Calculated properties

Formula, Space group, Case, Functional, Remark, Result
HfO2, "Pca21, #29", "O vacancy, on the O site with 4 Hf neighbours at a mean 2.18 Å, net spin 0 μB at charge +2 and 1 μB at charge +1, in a metastable form at charge +1", r2SCAN + one-dimensional multiphonon theory with HSE06 coupling, "such values missed their lab check badly, and real capture can be far faster", direct multiphonon capture cross-section at 300 K (hole capture at charge +1) 2.1e-23 cm²
quartz (SiO2), "P3221, #154", "Be at the Si position, net spin 1 μB at charge -1 and 0 μB at charge -2", HISS + one-dimensional multiphonon theory with HSE06 coupling, "the carrier changes its orbital on the way; from an extrapolated curve; other routes probably dominate; such values missed their lab check badly, and real capture can be far faster", direct multiphonon capture cross-section at 300 K (hole capture at charge -2) 4.9e-21 cm²